Calculated properties

* α-cristobalite SiO2(101) slab bearing 4.9 single silanols (≡Si-OH) per square nanometer of surface, band of the bend of OH bonded to Si (the 2nd highest in wavenumber of 3 such; one mode per cell) at the reacting site after the step O-H* + RuCpEt(CO)2 → O-Ru(C5H5)(CO)2* + C2H6, 1.6 nm² cell: r²SCAN+rVV10 (remark: such values missed their lab check in r2SCAN+rVV10; the product may have lower forms) harmonic wavenumber 1008 cm-1, harmonic wavenumber with D in place of H 785 cm-1